* H-terminated Si₀.₅Ge₀.₅(100)-(2×1) with one H per dimer atom, etch step (*Ge)2(*SiH)GeH + Cl(g) → (*Ge)2(*SiH)Ge• + HCl(g) (Cl• taking H), 1.22 nm² cell: r2SCAN+rVV10 (remark: not checked against measurements; one random arrangement of the alloy) desorption energy of the gas-phase product 0.23 eV
* intermediate of the gas-phase ligand exchange Pt(CH3)3Cp + AlH3 → PtH(CH3)2Cp + AlH2(CH3), singlet, with both the old and the new bonds: r2SCAN-D4//ωB97X-D3(BJ) (remark: not checked against measurements) H_rel (298 K, separated reactants as zero) -46.3 kJ/mol